DFT results

HSE06 gives an interstitial W atom (Wᵢ) in monoclinic HfO₂ (net spin 1 μB at charge +1 and 0 μB at charge 0) (remark: the spin is unsure; the host also self-traps holes; such values missed their lab check) a spectral width of the emission at T = 0 K (h⁺ capture, initial q = 0) of 0.47 eV. HSE06 gives Os on Al's site in wurtzite AlN (P63mc) (net spin 2 μB at charge +3 and 1 μB at charge +2) (remark: such values missed their lab check) a photoluminescence linewidth at 0 K for recombination of a conduction-band electron with the defect in charge state +3 of 0.46 eV.